Simulation summary

transition-state theory with Eckart tunneling on ωB97M-V//ωB97X-D3(BJ) predicts that the gas-phase conversion of Hf(N(CH3)2)4 to Hf(N(CH3)2)3(SiH3) by Si2H6 with elimination of SiH3N(CH3)2 (remark: not checked against measurements) has a log10 of the high-pressure-limit rate constant (cm³ molecule⁻¹ s⁻¹) at 100 °C of -23.9, a log10 of the high-pressure-limit rate constant (cm³ molecule⁻¹ s⁻¹) at 200 °C of -22.3, a log10 of the high-pressure-limit rate constant (cm³ molecule⁻¹ s⁻¹) at 300 °C of -21.2 and a log10 of the high-pressure-limit rate constant (cm³ molecule⁻¹ s⁻¹) at 400 °C of -20.4.